gaseous CH2FCHF2, name: 1,1,2-trifluoroethane by binary-encounter-Bethe (BEB) theory on Hartree-Fock orbitals with an ωB97M-V threshold (remark: not checked against measurements; its ionization threshold is unsure) -> total electron-impact ionization cross section at 200 eV 6.24 Å², total electron-impact ionization cross section at 500 eV 4.10 Å², total electron-impact ionization cross section at 1000 eV 2.60 Å²
ferroelectric TaLiO3, substitutional La impurity at the Li site by DD-RSH-CAM -> distance from the La atom to its nearest neighbour, O (charge +2) 2.26 Å, displacement of the La atom from the lattice site (charge +2) 0.50 Å, distance from the La atom to its nearest neighbour, O (charge +1) 2.26 Å, displacement of the La atom from the lattice site (charge +1) 0.45 Å
O vacancy occupied by a single H atom in amorphous In-Ga-Zn-O (In:Ga:Zn = 4:1:1), Fermi level at the conduction band minimum, against ½O2 and ½H2 by DD-PBE0 (remark: a learned potential made the glass; not checked against measurements) -> standard deviation over sites of the formation energy (charge +1) 0.35 eV
gas-phase electron-impact dissociative ionization e + MoF4Cl → MoF4⁺ + Cl + 2e by CCSD(T)//ωB97X-D3(BJ) (remark: not checked against measurements; some of this molecule's thresholds have a large triples correction) -> thermochemical threshold energy at 0 K 12.17 eV